DFT results

C3H3N7S3 in P-1, at 1.5 GPa by r2SCAN+D3(BJ) (remark: doubtful: the cell isn't fully relaxed) → calculated energy gap 0.74 eV
GdNSc2Zn in No. 123 by MACE-MPA-0 (machine-learned potential) → volume 18.7 Å³/atom